Simulation summary

At the DFT-HSE06 level, a (010) film of ReFeP (about 8 Å thick) shows a computed band gap Eg of 0.00 eV.

According to r2SCAN+SOC, a neutral niobium vacancy (site 1 of 3) in Nb₅Ir₇ (Pmm2, #25) (iridium-rich, 24 atoms/cell) (remark: doubtful: it includes the strain energy of another functional's geometry) has an E_f of 1.18 eV.

According to GAM, a two-dimensional (2D) nanosheet of Sn₂WMo₂S₁₀ (Cm, #8) (2-layer-thick film) has a CBM depth below vacuum of 5.29 eV.

According to DFT-r2SCAN, Sb substituting for Te (site 1 of 3) in NbW3S5Te3 (P3m1) (1 in 12) (remark: doubtful: it includes the strain energy of another functional's geometry) has a substitution energy E_sub of 1.07 eV.

According to rVV10+SOC, a two-dimensional (2D) nanosheet of PuBr3-type NdBr₃ (2-layer-thick film) has a magnetic moment of 0.75 μB per atom.

At the DFT-r2SCAN level, antimony on the germanium site in PtNi₃GeSi₃ (R3, #146) (1 of 4 replaced) shows a doped-site bond distance d_avg, averaged over the 13 nearest neighbours of 2.996 Å and a change in cell volume per atom of 6.332 %.

At the SCAN+rVV10 level, Ce₂YCd₉ (Immm, #71) (remark: doubtful: it includes the strain energy of another functional's geometry) shows an enthalpy of mixing ΔH_mix from the Fm3̄m end members CeCd₃ and YCd₃ of 1.798 meV/atom.

According to optB88-vdW, LaAgCuZn₃ (P6̄m2, #187) has a DOS within ~0.4 eV of EF of 0.471 states/eV per atom.

At the PET-OMat-S (machine-learned potential) level, Hf2Zr2Pt3Au (I4mm) shows a GH of 48.79 GPa, an aggregate Young's modulus Y (VRH) of 129.0 GPa, an ω_max(Γ) of the simulation cell of 180.5 cm^-1, an enthalpy of mixing ΔH_mix from the P4mm end members HfZrAu₂ and HfZrPt₂ of 23.66 meV/atom, a Hill-averaged Poisson ratio of 0.322 and a polycrystalline longitudinal elastic wave velocity vl of 3.614 km s⁻¹.

At the DFT-HSE06 level, CsRb₂Mg₁₂As₉ (Cmmm, #65) shows a D_calc of 3.310 g/cm³, a mean nearest-neighbour (NN) spacing of 2.789 Å, a lattice parameter a of 6.304 Å, a b of 18.91 Å, a unit cell dimension c of 10.69 Å and an average distance from Cs to its 20 nearest neighbors of 4.171 Å.

At the PET-OMat-S (machine-learned potential) level, a (001)-oriented surface of Ti₃Cr₂N₅ (Immm, #71) (14.6 Å thick film) shows a surface energy σ of 2.27 J/m2.

According to DFT-r2SCAN, a neutral platinum vacancy (next to 4 Pt and 8 Rh) in Rh₂Pt₃ (I4/mmm, #139) (supercell size: 45 atoms) has a DOS within ~0.4 eV of EF of 1.459 states/eV per atom.